* Br7CsLuY (space group Amm2): DFT-PBEsol (remark: doubtful) directional harmonic mean hole mass ⟨1/m_h*⟩⁻¹ 0.745 m_e
* Na2Li2V4Se5S3 (space group Cm): DFT-PBEsol directional harmonic mean hole mass ⟨1/m_h*⟩⁻¹ 1.171 m_e, arithmetic mean of the Voigt and Reuss shear moduli 49.77 GPa, Hill-averaged Young's modulus 121.8 GPa, highest phonon frequency at q = 0 for the cell used in the calculation 422.2 cm-1, mixing energy relative to NaLiV2S4 and NaLiV2Se4 in the P-3m1 structure 11.94 meV atom⁻¹, ν_VRH 0.224
* HfTeH2 (space group R3m): DFT-r2SCAN directional harmonic mean hole mass ⟨1/m_h*⟩⁻¹ 0.272 m_e
* NbO8TaY2 (space group C2): optB88-vdW directional harmonic mean hole mass ⟨1/m_h*⟩⁻¹ 1.832 m_e
* PtS6Sn2 (space group C2/m): r²SCAN+D3(BJ) directional harmonic mean hole mass ⟨1/m_h*⟩⁻¹ 0.865 m_e
* Cd2PbRb4Sn (space group Amm2): DFT-HSE06 directional harmonic mean hole mass ⟨1/m_h*⟩⁻¹ 0.875 m_e
* As5Be8PRb2 (space group P2/m): HLE17 directional harmonic mean hole mass ⟨1/m_h*⟩⁻¹ 0.378 m_e
* Al3InP2Sb2 (space group R3m): DFT-r2SCAN directional harmonic mean hole mass ⟨1/m_h*⟩⁻¹ 0.250 m_e
* Hf2Pt2GaBi (space group I-42d): DFT (LDA) directional harmonic mean hole mass ⟨1/m_h*⟩⁻¹ 0.359 m_e
* Al2As2In2PSb (space group Cmm2): DFT-r2SCAN directional harmonic mean hole mass ⟨1/m_h*⟩⁻¹ 0.170 m_e, arithmetic mean of the Voigt and Reuss shear moduli 34.31 GPa, Hill-averaged Young's modulus 87.35 GPa, mixing energy relative to In2Al2PAs3 and In2Al2PSb3 in the Cmm2 structure 19.41 meV atom⁻¹, ν_VRH 0.273, Vickers hardness predicted by an empirical model 5.181 GPa
* GeO3Zn ilmenite: DFT-r2SCAN directional harmonic mean hole mass ⟨1/m_h*⟩⁻¹ 2.030 m_e
* Ag3Hg2In3Se6Te2 (space group P1): HISS directional harmonic mean hole mass ⟨1/m_h*⟩⁻¹ 0.223 m_e, mixing energy relative to Ag3Hg2In3Te8 and Ag3Hg2In3Se8 in the P-4 structure 9.606 meV atom⁻¹
* CaO3Pt (space group P6_322): DFT (LDA) (remark: doubtful) directional harmonic mean hole mass ⟨1/m_h*⟩⁻¹ 2.155 m_e
* BPSi2 (space group I-42d): DFT-r2SCAN directional harmonic mean hole mass ⟨1/m_h*⟩⁻¹ 0.284 m_e
* GeOs2Si (space group P2_1): WC (remark: doubtful) directional harmonic mean hole mass ⟨1/m_h*⟩⁻¹ 0.896 m_e
* Al2As2Ga2PSb (space group Pm): GAM (remark: doubtful) directional harmonic mean hole mass ⟨1/m_h*⟩⁻¹ 0.348 m_e